Relaxed structures from a DFT study of interstitial H near the interface of SiO2 on relaxed Si0.25Ge0.75(001)

They can include metastable forms and reference structures, such as a clean host or a free molecule. Learned potentials proposed many of the starting structures, and made any amorphous part.

A periodic cell (Ge140H9O144Si132, net moment 1 μB), relaxed in HSE06:
425
Lattice="11.2212 11.2212 0 -11.2212 11.2212 0 0.0683 0.5976 30.4881" pbc="T T T"
O -0.66 5.584 0.112
O -0.65 16.797 0.106
O -0.111 0.344 0.333
O -7.644 11.115 0.443
O -0.086 11.535 0.365
Ge 1.665 7.425 0.486
O -5.846 9.297 0.465
O 5.378 9.297 0.463
O 3.584 11.116 0.458
Ge -4.548 12.397 0.497
Ge 6.673 12.4 0.497
Ge 1.672 18.647 0.481
Si 4.793 4.829 0.72
Si -4.538 6.381 0.736
Si 4.796 16.046 0.722
Si -4.538 17.605 0.733
Si 0.961 1.491 0.791
Si -1.139 10.371 0.828
Si 10.079 10.387 0.811
Si 0.971 12.703 0.805
Si -1.586 4.505 0.895
Si -1.583 15.726 0.892
Si -5.337 8.371 1.72
Si 5.883 8.373 1.722
Si -8.477 11.599 1.8
Si 2.759 11.6 1.82
Ge 2.901 5.818 1.871
Ge -5.558 14.16 1.922
Ge 5.668 14.159 1.929
Ge 2.903 17.037 1.869
Ge 0.101 19.885 1.939
Ge 0.096 8.643 1.963
Ge -2.883 11.413 2.026
Ge 8.34 11.417 2.025
Ge -0.164 3.046 2.1
Ge -0.163 14.265 2.098
Ge -2.907 5.755 2.33
Ge -2.904 16.984 2.322
Ge 1.454 4.411 3.331
Ge -6.932 7.272 3.278
Ge 4.286 7.277 3.278
Ge -4.17 9.821 3.317
Ge 7.053 9.827 3.319
Ge -9.639 10.03 3.308
Ge 1.581 10.026 3.311
Ge -7.082 12.843 3.3
Ge 4.162 12.838 3.327
Ge 1.454 15.634 3.328
Ge -1.367 7.281 3.425
Ge -1.367 18.532 3.394
Ge -1.515 1.61 3.506
Ge -1.521 12.835 3.504
Ge -4.209 15.42 3.574
Ge 7.014 15.414 3.585
Ge -5.67 11.313 4.64
Ge 0.038 0.147 4.733
Si -8.31 8.626 4.748
Ge 5.586 11.316 4.68
Ge 0.034 11.371 4.727
Ge 0.024 17.047 4.736
Si 2.821 3.015 4.758
Ge -5.653 5.758 4.781
Ge 0.027 5.791 4.776
Ge 5.568 5.761 4.775
Si -2.749 8.618 4.833
Si 2.908 8.63 4.752
Si 8.476 8.625 4.826
Si 2.824 14.237 4.76
Si -2.784 2.943 4.989
Si -2.79 14.171 4.983
Ge 1.435 1.597 6.131
Ge -4.16 7.168 6.147
Ge 1.468 7.231 6.126
Ge 7.058 7.178 6.138
Si -6.99 9.98 6.143
Ge -4.276 12.717 6.132
Ge 1.432 12.817 6.127
Si -1.369 15.654 6.147
Ge 1.471 18.448 6.119
Si -1.36 4.383 6.199
Si 4.171 4.379 6.158
Si -1.358 9.995 6.156
Si 4.229 9.984 6.15
Si 9.862 9.991 6.16
Ge 6.996 12.708 6.187
Si 4.178 15.593 6.166
Ge -5.586 8.603 7.539
Ge 5.629 8.602 7.538
Ge -2.825 11.343 7.502
Ge -8.372 11.379 7.542
Ge -5.641 14.195 7.54
Ge 5.591 14.189 7.549
Ge 0.039 14.287 7.489
Ge 0.03 2.986 7.57
Ge -2.759 5.763 7.58
Ge 2.822 5.778 7.562
Ge 0.019 8.605 7.565
Ge 8.47 11.346 7.578
Ge 2.848 11.387 7.55
Ge -2.765 16.997 7.57
Ge 2.823 16.995 7.563
Ge 0.028 19.824 7.556
Ge -1.643 13.064 8.707
Ge -1.379 1.579 8.991
Ge 1.447 4.358 9.001
Ge -6.996 7.2 8.972
Ge -1.385 7.194 9.007
Ge 4.232 7.193 8.972
Ge 1.519 9.913 8.994
Ge 7.062 9.949 8.994
Ge -9.762 9.973 8.997
Ge -4.156 9.956 9
Ge -7.018 12.809 9.003
Ge 4.212 12.804 9.011
Ge -4.2 15.587 8.972
Ge 1.441 15.579 9.008
Ge 7.056 15.55 8.986
Ge -1.392 18.426 8.998
H -0.655 12.102 9.681
Ge 0.005 5.737 10.404
Si -2.774 8.585 10.4
Si 2.887 8.556 10.405
Ge -5.578 11.384 10.393
Ge 5.651 11.377 10.401
Si -8.375 14.217 10.406
Si 2.849 14.207 10.406
Si 8.473 14.187 10.391
Si -2.808 14.25 10.382
Ge -5.62 16.988 10.377
Ge -0.002 16.969 10.396
Ge 5.616 16.976 10.376
Si -2.787 19.807 10.4
Si 2.859 19.805 10.392
Ge 0.031 22.6 10.411
Ge 0.283 11.13 10.677
Si -6.974 9.963 11.744
Si -1.408 21.184 11.735
Si -1.393 4.327 11.776
Ge 1.465 7.14 11.768
Ge -4.186 7.18 11.773
Si -1.397 9.891 11.808
Si 4.256 9.958 11.754
Ge -9.758 12.831 11.801
Ge -4.127 12.809 11.783
Ge 7.088 12.815 11.796
Si -1.388 15.549 11.765
Si -6.999 15.587 11.765
Si 4.22 15.587 11.766
Ge -4.188 18.396 11.774
Ge 1.459 18.373 11.758
Ge 1.537 12.832 11.879
Ge -2.789 5.717 13.149
Ge -0.023 8.49 13.144
Ge -8.303 11.382 13.143
Ge -2.787 16.936 13.144
Ge -0.034 19.766 13.084
Ge 0.023 3.008 13.224
Ge 2.837 5.701 13.216
Ge -5.632 8.575 13.188
Ge 5.596 8.57 13.196
Ge -2.718 11.358 13.186
Ge 2.967 11.37 13.2
Ge 8.494 11.359 13.188
Ge 0.021 14.225 13.226
Ge -5.553 14.271 13.158
Ge 5.662 14.272 13.169
Ge 2.834 16.932 13.207
Ge 1.414 9.945 14.426
Ge 1.406 21.176 14.411
Ge -1.375 18.307 14.547
Ge -1.378 7.044 14.593
Ge 4.139 7.192 14.64
Ge -4.12 9.908 14.576
Ge 7.101 9.911 14.584
Ge -6.869 12.818 14.572
Ge -1.368 12.81 14.645
Ge 4.384 12.821 14.618
Ge 9.849 12.816 14.64
Ge 4.139 18.415 14.635
Ge 1.456 4.332 14.737
Ge 1.459 15.557 14.73
Ge -4.211 15.673 14.681
Ge 7.008 15.676 14.685
Si -2.705 8.51 15.939
Si 2.668 8.593 15.942
Ge 0.108 11.333 15.95
Si -2.7 19.736 15.935
Si 2.662 19.821 15.923
Ge 0.106 22.562 15.941
Ge -5.451 11.358 15.99
Ge 5.788 11.351 16.024
Si -8.314 14.086 16.038
Si 2.906 14.091 16.049
Si -2.785 14.233 15.993
Si 8.435 14.234 15.996
Ge 5.575 5.921 16.138
Ge 0.021 17.033 16.132
Ge 5.571 17.144 16.139
Ge 0.021 5.782 16.168
Ge -7.439 10.373 17.029
Ge 3.785 10.372 17.043
Si -0.901 9.503 17.104
Si -9.158 12.084 17.116
Si 2.063 12.084 17.123
Si -0.899 20.735 17.101
Si 0.829 7.82 17.263
Si -4.002 12.768 17.34
Si 0.83 19.053 17.256
Si -4.155 7.379 17.432
Si 7.071 7.379 17.429
Si 7.227 12.772 17.354
Si -6.943 15.516 17.376
Si 4.276 15.522 17.384
Ge -1.305 4.174 17.516
Ge -1.303 15.42 17.489
H -0.306 3.119 18.012
H -0.283 14.378 17.971
O -2.802 12.129 18.293
O 8.434 12.156 18.313
O -3.463 6.261 18.379
O -3.466 17.481 18.38
O 3.304 5.07 18.49
O -4.722 8.533 18.467
O 6.51 8.537 18.463
H -7.241 10.017 18.499
H 3.976 10.024 18.516
Si -5.668 13.889 18.536
Si 5.552 13.893 18.538
O 3.311 16.303 18.502
O -1.323 9.948 18.636
O -1.318 21.183 18.632
O -9.352 12.042 18.773
O 1.868 12.041 18.781
O 1.019 7.707 18.913
O 1.019 18.93 18.905
O -6.854 12.835 18.964
O 4.366 12.838 18.965
Si -2.333 5.491 19.233
Si -2.328 16.714 19.226
Si -2.205 11.082 19.374
Si 9.026 11.093 19.378
O 0.907 5.223 19.655
Si -8.285 12.815 19.714
Si 2.935 12.82 19.716
O 0.906 16.449 19.651
Si 2.397 4.63 19.757
O -1.27 6.595 19.781
Si 2.395 15.856 19.761
O -1.27 17.821 19.777
O 2.292 3.05 19.861
O 2.288 14.276 19.854
O -5 14.398 19.919
O 6.223 14.399 19.921
Si 0.329 6.702 19.977
Si -4.558 9.155 19.954
Si 6.672 9.16 19.951
O -3.503 10.37 20.034
O 7.727 10.375 20.031
Si 0.33 17.928 19.972
O -3.067 4.824 20.521
O -6.001 9.692 20.488
O 5.23 9.698 20.484
O -1.245 11.831 20.463
O 9.987 11.837 20.47
O -3.06 16.036 20.51
O -4.07 8.011 21.007
O 7.159 8.015 21.005
Si -4.505 15.482 20.986
Si 6.711 15.482 20.992
O 3.005 5.141 21.149
O -5.623 16.646 21.05
O 5.588 16.642 21.057
O -8.024 12.22 21.175
O 3.196 12.232 21.18
O 2.994 16.358 21.16
O 3.997 7.522 21.269
O 3.989 18.738 21.28
O 0.668 7.152 21.485
O 0.667 18.377 21.481
Si 4.24 5.987 21.703
Si -6.787 9.001 21.733
Si 4.44 9.006 21.726
Si 4.232 17.203 21.713
Si -0.648 11.472 21.936
Si 10.578 11.475 21.943
O -8.079 9.838 22.195
O 3.147 9.843 22.186
O -1.151 9.961 22.172
O -10.257 11.464 22.185
O 0.962 11.46 22.174
O -1.146 21.184 22.171
Si -8.65 11.351 22.371
Si 2.569 11.353 22.368
O -4.365 14.715 22.385
O 6.853 14.712 22.389
Si -4.28 8.003 22.614
Si 6.945 8.007 22.611
O -5.671 8.805 22.917
O 5.553 8.808 22.913
O -1.297 12.471 23.019
O 9.925 12.472 23.026
Si 0.507 6.908 23.068
Si 0.508 18.129 23.065
O -4.33 6.492 23.166
O -4.324 17.717 23.163
O 4.221 5.84 23.311
O 4.217 17.052 23.32
O -0.201 5.494 23.384
O -3.065 8.686 23.374
O 8.158 8.692 23.374
O -0.198 16.715 23.382
Si -1.548 9.152 23.496
Si -1.545 20.374 23.495
O -0.464 8.004 23.72
O -0.464 19.224 23.719
O 1.931 6.999 23.807
O -8.11 11.873 23.803
O 3.103 11.873 23.805
O 1.931 18.221 23.805
Si -4.639 14.274 23.906
Si 6.579 14.271 23.91
O -6.007 13.442 24.058
O 5.21 13.439 24.06
O -3.483 13.242 24.346
Si -1.874 13.183 24.345
O 7.737 13.241 24.349
O -1.342 3.461 24.367
Si 9.345 13.184 24.351
O -1.341 14.681 24.357
Si 3.212 6.309 24.487
Si 3.207 17.528 24.493
Si -1.083 5.004 24.646
Si -1.08 16.223 24.642
Si -4.051 5.926 24.661
Si -4.048 17.149 24.657
O -2.453 5.836 24.832
O -1.549 10.075 24.783
O -4.653 15.647 24.785
O 6.566 15.644 24.79
O -2.449 17.057 24.829
O -1.541 21.3 24.779
Si -7.126 12.603 24.865
Si 4.09 12.603 24.865
O 2.808 5.013 25.342
O 3.936 7.389 25.438
O 2.799 16.237 25.354
O 3.932 18.61 25.443
O -4.698 6.986 25.712
O 6.527 6.989 25.709
O -1.4 12.445 25.705
O 9.818 12.445 25.711
O -8.013 13.666 25.683
O 3.204 13.668 25.683
O -6.461 11.58 25.946
O 4.756 11.582 25.947
O -0.252 5.173 26.011
Si -0.992 10.914 26
Si 10.231 10.914 26
O -0.252 16.383 26.01
O 0.62 10.775 26.113
O 0.622 22.004 26.115
Si 3.225 3.879 26.4
Si -6.033 7.594 26.439
Si 5.192 7.596 26.435
Si 3.223 15.099 26.405
O -6.001 9.16 26.864
O 5.221 9.162 26.863
O -6.567 15.417 27.077
O 4.655 15.416 27.077
Si -6.709 10.585 27.214
Si 4.51 10.585 27.214
O 9.583 10.301 27.349
O -1.638 10.31 27.355
O -8.315 10.438 27.376
O 2.905 10.435 27.374
Si -9.795 11.032 27.501
Si 1.425 11.028 27.498
O 2.182 3.847 27.605
Si -0.494 5.086 27.595
O 2.188 15.062 27.618
Si -0.493 16.305 27.595
O 5.008 6.718 27.781
O -9.89 12.604 27.808
O 1.325 12.602 27.8
O 5.005 17.937 27.785
O -1.995 5.588 27.954
O -1.995 16.807 27.953
O -0.281 3.56 28.135
O -0.278 14.783 28.144
Si -5.985 16.394 28.217
Si 5.237 16.391 28.218
O 0.577 6.092 28.286
O -4.425 15.988 28.343
O 6.798 15.989 28.342
O 0.578 17.317 28.277
Si 1.175 2.873 28.377
Si 1.175 14.088 28.382
Si -0.92 9.758 28.692
O 0.638 10.235 28.669
O -6.178 11.161 28.651
O 5.037 11.163 28.653
Si -0.922 20.978 28.69
O 0.636 21.458 28.669
O -0.876 8.161 28.856
O -0.876 19.382 28.862
Si -3.153 5.44 29.068
Si -3.154 16.662 29.067
Si 0.172 7.088 29.5
Si 0.177 18.308 29.497
O -3.691 6.836 29.741
H -3.795 13.547 29.738
H 7.423 13.553 29.739
O -6.707 16.21 29.65
O 4.521 16.202 29.654
O -3.693 18.059 29.736
O 1.555 2.854 29.938
O -1.723 10.387 29.936
O 9.489 10.392 29.926
O 1.556 14.053 29.942
O -2.554 4.487 30.253
Si -6.122 11.335 30.287
Si 5.101 11.336 30.289
O -2.555 15.71 30.252
H 2.739 9.039 30.435
H 2.752 20.256 30.431

A periodic cell (Ge140H9O144Si132, charge -1), relaxed in HSE06:
425
Lattice="11.2212 11.2212 0 -11.2212 11.2212 0 0.0683 0.5976 30.4881" pbc="T T T"
O -0.646 5.564 0.095
O -0.672 16.823 0.097
O -0.085 0.305 0.36
O 3.604 11.146 0.426
O -0.08 11.534 0.364
Ge 1.671 7.416 0.495
O -5.83 9.29 0.461
O 5.375 9.299 0.471
O -7.638 11.102 0.461
Ge -4.543 12.388 0.5
Ge 6.698 12.395 0.498
Ge 1.675 18.643 0.49
Si 4.801 4.819 0.73
Si 4.808 16.048 0.732
Si -4.534 17.601 0.743
Si 0.973 1.471 0.805
Si -4.525 6.385 0.756
Si -1.13 10.367 0.833
Si 10.087 10.362 0.835
Si 0.978 12.7 0.807
Si -1.578 4.509 0.905
Si -1.577 15.73 0.889
Si -5.318 8.382 1.734
Si 5.885 8.369 1.727
Si -8.461 11.592 1.823
Si 2.78 11.595 1.804
Ge 2.906 5.806 1.876
Ge -5.549 14.148 1.931
Ge 5.687 14.156 1.928
Ge 2.915 17.041 1.878
Ge 0.092 8.626 1.967
Ge -2.885 11.397 2.029
Ge 8.35 11.406 2.036
Ge 0.102 19.857 1.968
Ge -0.158 3.035 2.098
Ge -0.153 14.275 2.089
Ge -2.88 5.777 2.345
Ge -2.903 16.967 2.334
Ge 1.455 4.401 3.335
Ge -6.917 7.278 3.283
Ge 4.292 7.266 3.284
Ge 7.059 9.816 3.326
Ge -9.637 10.021 3.318
Ge 1.612 10.013 3.268
Ge -7.055 12.826 3.329
Ge 4.176 12.841 3.321
Ge 1.471 15.627 3.331
Ge -4.12 9.785 3.357
Ge -1.36 18.492 3.43
Ge -1.51 1.607 3.513
Ge -1.39 7.333 3.481
Ge -1.507 12.828 3.477
Ge -4.197 15.398 3.589
Ge 7.026 15.427 3.582
Ge 0.093 11.387 4.65
Ge 0.04 0.142 4.74
Si 2.91 8.621 4.75
Ge -5.625 11.294 4.663
Ge 5.588 11.311 4.679
Si 2.829 3.008 4.764
Ge 5.576 5.746 4.779
Ge -5.623 5.781 4.792
Ge 0.021 5.792 4.762
Si -8.305 8.622 4.754
Si 8.478 8.609 4.837
Si 2.855 14.25 4.763
Ge 0.035 16.999 4.776
Si -2.782 2.946 4.989
Si -2.625 8.769 4.963
Si -2.773 14.141 4.989
Ge 1.438 1.594 6.137
Ge -4.107 7.222 6.104
Ge 1.481 7.196 6.122
Si -6.982 9.976 6.149
Si 4.23 9.978 6.149
Ge 1.448 12.824 6.096
Ge -4.16 18.382 6.148
Ge 1.476 18.439 6.124
Si -1.36 4.387 6.198
Si 4.183 4.367 6.17
Si 9.863 9.984 6.165
Ge -4.247 12.7 6.179
Ge 6.996 12.709 6.184
Si -1.356 15.592 6.198
Si 4.201 15.61 6.157
Si -1.073 10.262 6.43
H -0.147 11.198 7.325
Ge -5.588 8.577 7.527
Ge 5.628 8.595 7.537
Ge -8.368 11.375 7.544
Ge 2.825 11.368 7.535
Ge -5.63 14.186 7.545
Ge 5.584 14.184 7.548
Ge 0.028 2.988 7.568
Ge -2.779 5.767 7.564
Ge 2.835 5.766 7.564
Ge 0.058 8.523 7.596
Ge 8.467 11.345 7.576
Ge -2.823 11.36 7.612
Ge 0.025 14.18 7.558
Ge -2.758 16.976 7.576
Ge 2.825 16.984 7.563
Ge 0.029 19.816 7.559
Ge -1.381 1.58 8.989
Ge 1.444 4.358 9.003
Ge -1.4 7.166 9.011
Ge 4.224 7.2 8.979
Ge -4.199 9.938 9.004
Ge 1.465 9.94 9.004
Ge 7.057 9.948 8.992
Ge -9.763 9.971 8.997
Ge -7.016 12.805 9.009
Ge -1.407 12.801 8.99
Ge 4.191 12.794 8.995
Ge -4.165 15.546 8.987
Ge 7.05 15.55 8.976
Ge 1.433 15.566 8.989
Ge -1.391 18.416 9.002
Ge 4.219 18.416 8.966
Ge -0.003 5.731 10.411
Si -2.791 8.584 10.391
Si 2.873 8.587 10.412
Ge -5.589 11.378 10.409
Ge 0.021 11.369 10.385
Ge 5.639 11.381 10.392
Si -8.377 14.215 10.405
Si -2.743 14.199 10.4
Si 2.838 14.209 10.398
Si 8.469 14.191 10.386
Ge -5.607 16.975 10.37
Ge -0.001 16.957 10.395
Ge 5.609 16.974 10.368
Si -2.789 19.806 10.396
Si 2.858 19.803 10.393
Ge 0.028 22.599 10.409
Si -1.412 9.963 11.725
Si -1.412 21.184 11.732
Si -1.397 4.322 11.78
Ge -4.195 7.178 11.765
Ge 1.458 7.151 11.759
Si -6.988 9.965 11.755
Si 4.256 9.961 11.758
Ge -9.763 12.831 11.801
Ge -4.139 12.821 11.789
Ge 1.449 12.82 11.787
Ge 7.081 12.817 11.785
Si -7.005 15.592 11.763
Si -1.4 15.561 11.782
Si 4.211 15.587 11.755
Ge -4.194 18.4 11.772
Ge 1.452 18.372 11.753
Ge -2.799 5.72 13.142
Ge -0.041 8.546 13.078
Ge 2.91 11.384 13.14
Ge -0.04 19.766 13.083
Ge 0.017 3.005 13.226
Ge 2.829 5.712 13.208
Ge -5.639 8.573 13.187
Ge 5.593 8.577 13.197
Ge -8.316 11.383 13.153
Ge -2.734 11.36 13.177
Ge 8.487 11.362 13.181
Ge 0.019 14.229 13.215
Ge -5.567 14.277 13.16
Ge 5.652 14.277 13.155
Ge -2.795 16.95 13.151
Ge 2.828 16.933 13.202
Ge 1.397 9.956 14.408
Ge 1.392 21.177 14.417
Ge -1.386 7.092 14.542
Ge 4.132 7.198 14.636
Ge -4.131 9.915 14.572
Ge 7.096 9.916 14.582
Ge -6.883 12.827 14.575
Ge -1.38 12.818 14.63
Ge 4.338 12.825 14.57
Ge 9.841 12.814 14.639
Ge -1.385 18.318 14.552
Ge 4.129 18.417 14.633
Ge 1.45 4.34 14.728
Ge 1.449 15.561 14.723
Ge -4.222 15.68 14.681
Ge 6.997 15.677 14.678
Si -2.712 8.522 15.93
Si 2.653 8.604 15.923
Ge 0.096 11.345 15.938
Si -2.708 19.746 15.941
Si 2.653 19.822 15.925
Ge 0.093 22.563 15.95
Ge -5.461 11.364 15.989
Ge 5.759 11.367 15.989
Si -8.328 14.094 16.042
Si 2.894 14.095 16.036
Si -2.794 14.237 15.986
Si 8.425 14.236 15.988
Ge 0.01 5.818 16.126
Ge 5.565 5.927 16.139
Ge 0.013 17.038 16.129
Ge 5.563 17.147 16.136
Ge -7.45 10.379 17.028
Ge 3.77 10.381 17.027
Si -0.909 9.516 17.096
Si -9.171 12.089 17.119
Si 2.049 12.092 17.114
Si -0.907 20.735 17.109
Si 0.82 7.834 17.253
Si -4.009 12.774 17.337
Si 7.211 12.774 17.34
Si 0.823 19.053 17.259
Si -4.16 7.385 17.425
Si 7.061 7.385 17.43
Si -6.951 15.521 17.377
Si 4.268 15.52 17.374
Ge -1.314 4.204 17.481
Ge -1.314 15.425 17.483
H -0.296 3.163 17.97
H -0.296 14.384 17.973
O -2.811 12.142 18.301
O 8.408 12.137 18.302
O -3.472 6.274 18.382
O -3.472 17.494 18.387
O 3.304 5.074 18.5
O -4.724 8.542 18.463
O 6.495 8.542 18.465
H -7.253 10.024 18.5
H 3.966 10.027 18.499
Si -5.676 13.893 18.532
Si 5.544 13.894 18.532
O 3.3 16.29 18.499
O -1.33 9.96 18.631
O -1.328 21.177 18.644
O -9.361 12.044 18.78
O 1.856 12.05 18.774
O 1.009 7.708 18.905
O 1.014 18.925 18.91
O -6.862 12.838 18.963
O 4.357 12.839 18.96
Si -2.336 5.495 19.219
Si -2.335 16.716 19.223
Si -2.21 11.091 19.372
Si 9.009 11.089 19.377
O 0.902 5.225 19.654
Si -8.291 12.818 19.715
Si 2.928 12.816 19.713
O 0.902 16.444 19.66
Si 2.391 4.632 19.761
O -1.276 6.595 19.784
Si 2.391 15.851 19.763
O -1.274 17.816 19.786
O 2.285 3.052 19.867
Si -4.56 9.161 19.95
O 2.287 14.272 19.877
O -5.01 14.398 19.919
O 6.203 14.401 19.922
Si 0.324 6.704 19.971
Si 6.659 9.159 19.953
O -3.504 10.375 20.036
O 7.714 10.374 20.042
Si 0.325 17.924 19.976
O -3.069 4.815 20.503
O -6.002 9.699 20.487
O 5.217 9.695 20.491
O -1.247 11.836 20.465
O 9.97 11.838 20.469
O -3.068 16.037 20.508
O -4.074 8.016 21.004
O 7.146 8.012 21.004
Si -4.511 15.479 20.985
Si 6.709 15.484 20.983
O -5.631 16.641 21.059
O 5.592 16.649 21.057
O 2.994 5.14 21.157
O -8.027 12.224 21.177
O 3.196 12.212 21.17
O 2.997 16.365 21.156
O 3.99 7.518 21.283
O 3.989 18.744 21.279
O 0.666 7.151 21.48
O 0.665 18.375 21.485
Si 4.232 5.982 21.712
Si -6.788 9.007 21.732
Si 4.433 9.002 21.736
Si 4.234 17.209 21.71
Si -0.648 11.475 21.936
Si 10.572 11.476 21.939
O -8.081 9.843 22.196
O 3.141 9.838 22.202
O -1.149 9.964 22.171
O -10.261 11.466 22.177
O 0.961 11.464 22.177
O -1.149 21.187 22.177
Si -8.654 11.355 22.37
Si 2.568 11.352 22.369
O -4.363 14.709 22.383
O 6.858 14.718 22.383
Si -4.282 8.009 22.611
Si 6.94 8.002 22.611
O -5.673 8.81 22.916
O 5.55 8.805 22.919
O -1.297 12.473 23.02
O 9.924 12.475 23.023
Si 0.506 6.906 23.064
Si 0.506 18.13 23.068
O -4.327 6.498 23.164
O -4.328 17.713 23.163
O 4.214 5.83 23.32
O 4.217 17.058 23.317
O -0.199 5.492 23.385
O -3.067 8.696 23.37
O 8.157 8.685 23.369
O -0.202 16.716 23.385
Si -1.547 9.153 23.494
Si -1.548 20.374 23.499
O -0.469 8 23.713
O -0.463 19.228 23.722
O 1.928 7 23.806
O -8.118 11.878 23.805
O 3.106 11.881 23.802
O 1.929 18.218 23.809
Si -4.639 14.269 23.903
Si 6.58 14.276 23.902
O 5.212 13.443 24.048
O -6.005 13.433 24.051
O -3.479 13.243 24.348
O 7.736 13.244 24.344
Si 9.344 13.186 24.348
O -1.344 3.462 24.362
Si -1.871 13.182 24.35
O -1.335 14.679 24.368
Si 3.206 6.308 24.493
Si 3.209 17.529 24.493
Si -1.083 5.004 24.646
Si -1.08 16.223 24.648
Si -4.051 5.93 24.658
Si -4.052 17.145 24.657
O -2.453 5.838 24.828
O -1.541 10.072 24.782
O -4.658 15.642 24.782
O 6.565 15.648 24.783
O -2.454 17.052 24.829
O -1.559 21.295 24.787
Si -7.126 12.605 24.864
Si 4.098 12.606 24.862
O 2.798 5.02 25.356
O 3.934 7.391 25.438
O 2.808 16.235 25.352
O 3.934 18.612 25.44
O -4.697 6.991 25.708
O 6.523 6.985 25.707
O -1.397 12.438 25.706
O 9.816 12.445 25.706
O -8.006 13.677 25.678
O 3.219 13.67 25.686
O -6.461 11.585 25.946
O 4.77 11.582 25.937
O -0.257 5.166 26.013
Si -0.983 10.908 26.001
Si 10.224 10.914 26.002
O -0.25 16.394 26.012
O 0.629 10.774 26.107
O 0.615 21.996 26.105
Si 3.228 3.883 26.408
Si -6.031 7.598 26.438
Si 5.191 7.595 26.435
Si 3.232 15.101 26.41
O -5.999 9.165 26.857
O 5.227 9.162 26.851
O -6.562 15.426 27.075
O 4.661 15.424 27.082
Si -6.711 10.587 27.214
Si 4.524 10.589 27.209
O -1.625 10.3 27.354
O 9.581 10.318 27.359
O -8.318 10.436 27.356
O 2.918 10.448 27.368
Si -9.796 11.032 27.488
Si 1.434 11.031 27.494
O 2.194 3.84 27.619
Si -0.491 5.086 27.601
O 2.191 15.061 27.615
Si -0.49 16.308 27.599
O 5.008 6.721 27.783
O -9.893 12.607 27.779
O 1.324 12.604 27.788
O 5.009 17.943 27.783
O -1.992 5.585 27.962
O -1.991 16.811 27.952
O -0.274 3.56 28.14
O -0.275 14.783 28.137
Si -5.978 16.397 28.221
Si 5.243 16.399 28.226
O 0.587 6.094 28.274
O -4.417 15.996 28.335
O 6.804 15.998 28.346
O 0.586 17.313 28.283
Si 1.178 2.865 28.38
Si 1.177 14.087 28.381
O 5.065 11.156 28.644
Si -0.906 9.755 28.696
O 0.652 10.232 28.662
O -6.191 11.158 28.654
Si -0.915 20.983 28.693
O 0.64 21.467 28.664
O -0.861 19.386 28.834
O -0.861 8.158 28.857
Si -3.149 5.446 29.081
Si -3.148 16.665 29.069
Si 0.188 7.082 29.5
Si 0.182 18.315 29.495
O -3.686 6.842 29.75
H -3.803 13.546 29.737
H 7.461 13.533 29.739
O -6.693 16.206 29.654
O 4.526 16.213 29.658
O -3.69 18.058 29.743
O 1.559 2.818 29.938
O -1.71 10.389 29.932
O 9.502 10.377 29.941
O 1.56 14.048 29.937
O -2.548 15.709 30.249
O -2.556 4.492 30.267
Si -6.117 11.329 30.295
Si 5.122 11.338 30.284
H 2.747 9.028 30.44
H 2.74 20.261 30.429
